Calculated properties

Q: What does r2SCAN ΔSCF on r2SCAN+rVV10 geometries give for a surface Ta atom (bonded to H and 5 N; 0.5 Å below the adsorbate-free surface's top heavy atom; one of 3 alike) beside reacted trisilylamine (split into SiH2 (on N and Ta), 3 × H (on Ta) and H4NSi2 (on N and Ta)) on structurally distorted (100)-oriented cubic TaN with a bare surface (surface coverage 0.65 nm⁻²) (remark: its lab check passed, but had no case like this; the thin slab distorts; the surface is metastable, as it has a lower form; the slab is probably too thin, so it may be 0.4 eV off; other products may be lower)?
A: The ΔBE(Ta 4f7/2) vs. the substrate peak is -0.36 eV, the initial-state term of ΔE_B(Ta 4f7/2) relative to the substrate line is -0.50 eV and the Ta 4f7/2 final-state shift vs. the substrate line is 0.14 eV.